Simulation summary

compound, symmetry, system, functional, remark, result
W2S3Se, P21/m, -, r²SCAN+D3(BJ), -, theoretical bandgap 1.1 eV
RhIrAl2, "Fm-3m, No. 225", -, PW91, -, average DOS within approximately ±0.2 eV of the Fermi level 0.328 states/eV per atom; mean Fermi speed 4.405 10⁵ m/s
MnZn3SeTe3, "Amm2, No. 38", at 2 gigapascals, PET-OMat-S (machine-learned potential), -, volume per atom 27 Å³ per atom
marcasite-type FeP2, -, -, DFT (PBEsol), doubtful, harmonic mean of the directional hole effective masses 3.295 m_0